{"compound": "Br₄CsNaZn", "space_group": "P2₁/m", "method": "r²SCAN+rVV10", "Cs-site V_zz [×10²¹ V/m²]": -4.12, "η_Q(Cs)": 0.75, "Cs quadrupolar coupling magnitude [MHz]": 0.342, "frequency of the uppermost Cs NQR line [MHz]": 0.069, "Na-site V_zz [×10²¹ V/m²]": -0.63, "η_Q(Na)": 0.22}
{"compound": "Pd₂ScY₃", "space_group": "Immm", "method": "r2SCAN meta-GGA", "Sc-site V_zz [×10²¹ V/m²]": 3.16, "η_Q(Sc)": 0.06, "Sc quadrupolar coupling magnitude [MHz]": 16.8, "frequency of the uppermost Sc NQR line [MHz]": 3.60, "Pd-site V_zz [×10²¹ V/m²]": -13.2, "η_Q(Pd)": 0.85}
{"compound": "FGaS", "space_group": "Pnnm", "method": "r²SCAN+rVV10", "Ga-site V_zz [×10²¹ V/m²]": -3.73, "η_Q(Ga)": 0.78, "Ga quadrupolar coupling magnitude [MHz]": 15.4, "frequency of the uppermost Ga NQR line [MHz]": 8.46, "S-site V_zz [×10²¹ V/m²]": -8.77, "η_Q(S)": 0.19}
{"compound": "ErFNaO₄P", "space_group": "C2/m", "method": "r2SCAN meta-GGA", "Na-site V_zz [×10²¹ V/m²]": 0.69, "η_Q(Na)": 0.07, "Na quadrupolar coupling magnitude [MHz]": 1.73, "frequency of the uppermost Na NQR line [MHz]": 0.863, "P-site V_zz [×10²¹ V/m²]": 1.11, "η_Q(P)": 0.66}
{"compound": "Al₂Au₂Sn", "space_group": "P6₃/mmc", "method": "r2SCAN meta-GGA", "Al-site V_zz [×10²¹ V/m²]": -0.67, "η_Q(Al)": 0.00, "Al quadrupolar coupling magnitude [MHz]": 2.37, "frequency of the uppermost Al NQR line [MHz]": 0.711, "Sn-site V_zz [×10²¹ V/m²]": 9.44, "η_Q(Sn)": 0.00}
{"compound": "hexagonal elpasolite Cs₂F₆GaNa", "method": "r2SCAN meta-GGA", "Na-site V_zz [×10²¹ V/m²]": -0.025, "η_Q(Na)": 0.00, "Na quadrupolar coupling magnitude [MHz]": 0.064, "frequency of the uppermost Na NQR line [MHz]": 0.032}
{"compound": "La₃Sn₃Y₂", "space_group": "P6₃/mcm", "method": "r2SCAN meta-GGA", "Sn-site V_zz [×10²¹ V/m²]": 8.82, "η_Q(Sn)": 0.77}
{"compound": "GdP₂Tc₂", "space_group": "I4/mmm", "method": "r2SCAN meta-GGA", "Gd-site V_zz [×10²¹ V/m²]": -16.4, "η_Q(Gd)": 0.00, "Gd quadrupolar coupling magnitude [MHz]": 505, "frequency of the uppermost Gd NQR line [MHz]": 253, "Tc-site V_zz [×10²¹ V/m²]": 7.87, "η_Q(Tc)": 0.00}
{"compound": "BaI₅La", "space_group": "P2₁/m", "method": "r²SCAN+rVV10", "Ba-site V_zz [×10²¹ V/m²]": 3.38, "η_Q(Ba)": 0.83, "Ba quadrupolar coupling magnitude [MHz]": 19.3, "frequency of the uppermost Ba NQR line [MHz]": 10.7, "La-site V_zz [×10²¹ V/m²]": 4.37, "η_Q(La)": 0.42}
{"compound": "Ba₃In₂O₉Te", "space_group": "Immm", "method": "r2SCAN meta-GGA", "Te-site V_zz [×10²¹ V/m²]": 0.96, "η_Q(Te)": 0.67}
{"compound": "Ag₅Ca₂Zn₄", "space_group": "Fmmm", "method": "r2SCAN meta-GGA", "Ca-site V_zz [×10²¹ V/m²]": 1.94, "η_Q(Ca)": 0.17, "Ca quadrupolar coupling magnitude [MHz]": 1.91, "frequency of the uppermost Ca NQR line [MHz]": 0.408, "Zn-site V_zz [×10²¹ V/m²]": -4.22, "η_Q(Zn)": 0.27}
{"compound": "BaCaF₇Mo", "space_group": "P2₁/c", "method": "r²SCAN+U", "Ba-site V_zz [×10²¹ V/m²]": 5.32, "η_Q(Ba)": 0.69, "Ba quadrupolar coupling magnitude [MHz]": 30.3, "frequency of the uppermost Ba NQR line [MHz]": 16.3, "Ca-site V_zz [×10²¹ V/m²]": 1.79, "η_Q(Ca)": 0.67}
{"compound": "Li₄NbO₁₂Te₂Zr", "space_group": "P1", "method": "r2SCAN meta-GGA", "Zr-site V_zz [×10²¹ V/m²]": -5.56, "η_Q(Zr)": 0.18, "Zr quadrupolar coupling magnitude [MHz]": 23.7, "frequency of the uppermost Zr NQR line [MHz]": 7.05, "Nb-site V_zz [×10²¹ V/m²]": 7.00, "η_Q(Nb)": 0.05}
{"compound": "HfPu₂Rb₃S₆", "space_group": "C2/m", "method": "r²SCAN+rVV10", "Hf-site V_zz [×10²¹ V/m²]": -1.20, "η_Q(Hf)": 0.92, "Hf quadrupolar coupling magnitude [MHz]": 97.7, "frequency of the uppermost Hf NQR line [MHz]": 19.0}
{"compound": "Ga₂Gd₃InMg₃", "space_group": "P-62m", "method": "r2SCAN meta-GGA", "Gd-site V_zz [×10²¹ V/m²]": 12.6, "η_Q(Gd)": 0.96, "Gd quadrupolar coupling magnitude [MHz]": 388, "frequency of the uppermost Gd NQR line [MHz]": 222, "Mg-site V_zz [×10²¹ V/m²]": -0.24, "η_Q(Mg)": 0.87}
{"compound": "Al₂BaSe₄", "space_group": "I422", "method": "r²SCAN+rVV10", "Ba-site V_zz [×10²¹ V/m²]": 5.05, "η_Q(Ba)": 0.00, "Ba quadrupolar coupling magnitude [MHz]": 28.8, "frequency of the uppermost Ba NQR line [MHz]": 14.4, "Al-site V_zz [×10²¹ V/m²]": -0.61, "η_Q(Al)": 0.59}
{"compound": "K2YbCuCl6", "space_group": "Fm-3m", "method": "r²SCAN+rVV10", "K-site V_zz [×10²¹ V/m²]": -0.04, "η_Q(K)": 0.00, "K quadrupolar coupling magnitude [MHz]": 0.061, "frequency of the uppermost K NQR line [MHz]": 0.031, "Cu-site V_zz [×10²¹ V/m²]": -0.40, "η_Q(Cu)": 0.00}
{"compound": "ordered CaZr₀.₅Ti₀.₅GeO₅", "space_group": "P-1", "method": "r2SCAN meta-GGA", "Ca-site V_zz [×10²¹ V/m²]": 4.40, "η_Q(Ca)": 0.67, "Ca quadrupolar coupling magnitude [MHz]": 4.34, "frequency of the uppermost Ca NQR line [MHz]": 0.886, "Zr-site V_zz [×10²¹ V/m²]": -8.07, "η_Q(Zr)": 0.64}
{"compound": "CaZrAs", "space_group": "I4/mmm", "method": "r2SCAN meta-GGA", "Ca-site V_zz [×10²¹ V/m²]": -1.49, "η_Q(Ca)": 0.00, "Ca quadrupolar coupling magnitude [MHz]": 1.47, "frequency of the uppermost Ca NQR line [MHz]": 0.315, "Zr-site V_zz [×10²¹ V/m²]": -1.02, "η_Q(Zr)": 0.36}
{"compound": "Ta6NbW5", "space_group": "Immm", "method": "r2SCAN meta-GGA", "Nb-site V_zz [×10²¹ V/m²]": 1.33, "η_Q(Nb)": 0.78, "Nb quadrupolar coupling magnitude [MHz]": 10.3, "frequency of the uppermost Nb NQR line [MHz]": 1.63}
{"compound": "Cu₄SnY", "space_group": "F-43m", "method": "r2SCAN meta-GGA", "Y-site V_zz [×10²¹ V/m²]": 0.00, "Cu-site V_zz [×10²¹ V/m²]": -5.42, "η_Q(Cu)": 0.00, "Cu quadrupolar coupling magnitude [MHz]": 28.8, "frequency of the uppermost Cu NQR line [MHz]": 14.4, "Sn-site V_zz [×10²¹ V/m²]": 0.00}
{"compound": "Br₂PdSe₆", "space_group": "P-1", "method": "r²SCAN+rVV10", "Br-site V_zz [×10²¹ V/m²]": 35.9, "η_Q(Br)": 0.05, "Br quadrupolar coupling magnitude [MHz]": 268, "frequency of the uppermost Br NQR line [MHz]": 134}
{"compound": "MnPd₆Zn₃", "space_group": "P2₁/m", "method": "r2SCAN meta-GGA", "Mn-site V_zz [×10²¹ V/m²]": -0.47, "η_Q(Mn)": 0.41, "Mn quadrupolar coupling magnitude [MHz]": 3.78, "frequency of the uppermost Mn NQR line [MHz]": 1.10}
{"compound": "In₃Pd₄Zr₂", "space_group": "P-3m1", "method": "r2SCAN meta-GGA", "Zr-site V_zz [×10²¹ V/m²]": 1.01, "η_Q(Zr)": 0.00, "Zr quadrupolar coupling magnitude [MHz]": 4.28, "frequency of the uppermost Zr NQR line [MHz]": 1.29}